Computed values

4H-carborundum, S–N defect pair (S$_{\mathrm{C}}$–N$_{\mathrm{i}}$), 4H polytype, charge +1, on the C site with 4 Si at 1.88 to 1.90 Å, atom: S with 4 Si at 2.14 to 2.19 Å and 1 N at 2.64 Å, part of the defect
functional: HSE06 ΔSCF on r²SCAN geometries
remark: such values missed their lab check, which had only other elements
S 2p XPS chemical shift vs. S on the C site (q = +2): -0.63 eV

ZrN (zirconium mononitride) (space group Fm$\bar{3}$m, no. 225), [100] tensile test under a steady hydrostatic tensile preload of 2 GPa, otherwise free to deform, stress and strain zeroed after preloading
functional: DFT-r2SCAN
remark: past the first instability in r2SCAN
lowest vibrational frequency of a small supercell strained 10% in tension (rigid translations removed, imaginary shown as negative): -1.83 THz

clean Au(111) single-crystal surface, ordered monolayer of the sulfonic acid C18H38O3S (R-SO3H → RSO3* + ½ H2, R = octadecyl), areal density 4.58 nm⁻², 1-molecule supercell
functional: rev-vdW-DF2
remark: this kind of calculation missed its lab check; without the herringbone reconstruction
film thickness from the topmost atom of the uncoated substrate to the topmost atom of the monolayer, ignoring hydrogen: 21.2 Å

monoclinic zirconium oxide (space group P2$_1$/c, no. 14), N–Ti defect pair (N$_{\mathrm{O}}$–Ti$_{\mathrm{Zr}}$), charge +2, spin 1/2, on the O site with 3 Zr at a mean 2.09 Å, about C1 symmetry, nucleus: Zr with 7 O at 2.07 to 2.28 Å, 3.12 Å from the atom with the most spin
functional: DD-PBE0 on HSE06 geometries
remark: hardly checked against measurements for such a metal; the isotropic part is numerically unsure by about 3 MHz; the isotropic part lacks core polarization
⁹¹Zr Fermi contact term A$_{iso}$: -14.2 MHz

Ge$_4$SeS$_3$ (space group P$\bar{1}$, no. 2), Cd at the Ge position (Cd$_{\mathrm{Ge}}$), atomically ordered alloy, substitution at the 2i Wyckoff site, 3 neighbouring S atoms, average site–S distance 2.44 Å
functional: DD-RSH-CAM
remark: a charge may not be stable
transition level (2−/0) above E$_v$: 1.28 eV
transition level (2−/0) below E$_c$: 0.29 eV

a-In-Zn-O (cation ratio In:Zn = 1:2), Zn atom (bonded to 4 O; 3.41 Å from the defect) at interstitial H (charge -1; as H on metal; nearest metals Zn at 1.9 Å, In at 1.9 Å, Zn at 1.9 Å, Zn at 3.2 Å and Zn at 3.2 Å)
functional: HSE06 on r²SCAN geometries
remark: such values missed their lab check; a learned potential made the glass; usually not the lowest form at this charge; includes a lasting rearrangement of the glass; the sign means little, as η is near 1
⁶⁷Zn quadrupole coupling C_Q (eQV_zz/h): -16.2 MHz

F- and NH-terminated amorphous Si$_3$N$_4$ (4.3 and 4.3 per nm², respectively), O atom (in CO; bonded to C) of reacted CO (inserted into a surface Si-N bond), surface coverage 0.86 nm⁻²
functional: PBEsol ΔSCF on r²SCAN+rVV10 geometries
remark: not checked against measurements; one small patch, and a learned potential made the glass; the surface is metastable, as it has a lower form; other products may be lower
chemical shift ΔE$_b$ of the oxygen 1s binding energy relative to oxygen bonded to carbon in CO vapour: -6.75 eV

zinc-blende GeSi, Re at the Si position (Re$_{\mathrm{Si}}$)
functional: r²SCAN with HSE06 band edges
remark: unreliable, as a larger cell changes the relaxation energy greatly
relaxation energy for electron capture in charge state 0: 0.14 eV

reactant-side complex (gas-phase protolysis, Al(CH$_3$O)Cl$_2$ + CH$_3$OH → Al(CH$_3$O)$_2$Cl + HCl), S = 0
functional: ωB97X-D3(BJ)
entropy minus the summed entropies of the isolated reactants, all at 1 bar and 298 K: -157.3 J/(mol K)
Hirshfeld group charge Q of the atoms originating from the first reactant: -0.33 e

α-aluminium oxide, C–Ga defect pair (C$_{\mathrm{O}}$–Ga$_{\mathrm{Al}}$), charge -1, spin 1/2, about C1 symmetry, nucleus: Al with 5 O at 1.85 to 2.10 Å and 1 C at 1.98 Å, 1.98 Å from the atom with the most spin
functional: DFT-HSE06
²⁷Al C$_Q$: -11.1 MHz
η: 0.05
atomic spin population (Voronoi partitioning): 0.027 electrons
PAW-sphere s spin population of the atom: 0.005 electrons
atomic p spin population ρ$_p$ (PAW sphere): 0.008 electrons
integrated d spin density inside the atomic PAW sphere: 0.006 electrons

elementary step Ni(CH$_2$CHCH$_2$)$_2$* → Ni(CH$_2$CHCH$_2$)* + CH$_2$CHCH$_2$* on NiAl(110) (Al/Ni termination) precovered with 6.4 CH$_3$ per nm², A = 0.94 nm²
functional: harmonic transition-state theory on RPBE//rev-vdW-DF2
remark: the barrier may be far too high, as the path may not begin at the reactant's lowest pose; the layer rearranges into a higher form than its reference, and a lower one may exist; may be too fast, as any rise to the separated fragments isn't counted; the reactant is unbound in this method, so this means little
base-10 logarithm of the forward reaction rate constant in s⁻¹ at 200 °C: -13.5
base-10 logarithm of the forward reaction rate constant in s⁻¹ at 300 °C: -9.1
base-10 logarithm of the forward reaction rate constant in s⁻¹ at 400 °C: -6.0

a-InGaZnO$_4$ (cooling rate 3 K/ps), O atom (bonded to 1 In and 2 Ga; to 2 In and 2 Ga without the defect; 3.39 Å from the defect) at interstitial H (charge -1; as a hydroxyl; nearest metals Ga at 2.4 Å, Zn at 2.4 Å, In at 2.5 Å, In at 2.8 Å and Ga at 3.3 Å)
functional: DFT-r2SCAN
remark: such values missed their lab check; a learned potential made the glass; it may ionize in a larger cell; metals trap two of the electrons, and in HSE06 such forms are almost never as stable as charge +1; includes a lasting rearrangement of the glass
oxygen-17 quadrupolar coupling C_Q: 5.22 MHz
quadrupole asymmetry parameter η: 0.42

hydroxylated α-cristobalite SiO$_2$(101) (single silanols, 4.9 OH/nm²), band of the antisymmetric deformation of CH3 bonded to Ga (4 modes per cell) at the reacting site after the step Hf-O-H* + GaMe3 → Hf-O-GaMe2* + CH4 (earlier: HfCl4 binds at O-H and loses Cl as HCl, then H2O replaces the grafted group's Cl with OH, releasing HCl (three times)), simulation cell of 1.6 nm²
functional: DFT-PBEsol
remark: not checked against measurements; the product may have lower forms
IR band intensity per simulation cell (electric field along the surface normal): 2.0 km/mol

amorphous oxide with a metal composition of In:Ga:Zn = 3:2:1, Ga atom (with a share of the trapped electrons; neighbours O at 1.92, 1.95 and 2.04 Å; nearest metal In at 2.70 Å; 4.02 Å from the defect) at interstitial H (charge -1; as a hydroxyl; nearest metals Ga at 2.3 Å, In at 2.3 Å, In at 2.6 Å, In at 2.9 Å and Ga at 2.9 Å)
functional: HSE06 on r²SCAN geometries
remark: such values missed their lab check; a learned potential made the glass; it may ionize in a larger cell; metals trap two of the electrons, and in HSE06 such forms are almost never as stable as charge +1
nuclear quadrupole coupling constant C_Q of ⁷¹Ga: -20.7 MHz
quadrupole asymmetry parameter η: 0.73

amorphous Ga$_2$O$_3$, O atom (bonded to 3 Ga; 3.45 Å from the defect) (the higher in coupling of 2 such) at an O vacancy with one H 2.4 Å away (charge -1; as H on metal; the missing O was bonded to 4 Ga; the metals nearest to the vacant site are Ga at 1.2 Å, Ga at 1.5 Å, Ga at 3.2 Å, Ga at 3.4 Å and Ga at 3.4 Å)
functional: DFT-r2SCAN
remark: such values missed their lab check; a learned potential made the glass; metals trap two of the electrons
oxygen-17 quadrupolar coupling C_Q: 4.86 MHz
quadrupole asymmetry parameter η: 0.52

thermal ALD of Ru on Ru(10$\bar{1}$5) from Ru(N,N'-dimethylacetamidinate)2(CO)$_2$, followed by NH$_3$, doses: 10 Pa for 2 s then 100 Pa for 10 s, with 5 s purges, Me-amd: N,N'-dimethylacetamidinate
functional: a mean-field microkinetic model on RPBE//rev-vdW-DF2 (worse than guessing on published processes)
remark: this model missed its lab check; every site acts as a step edge in the model; the precursor already loosens a ligand as it lands; the model has no sink for the precursor's carbon, so any that stays limits growth; self-limited growth; growth that counts as self-limited may still rise with the dose
net Ru deposition per ALD cycle at 400 °C: 10 atoms/nm²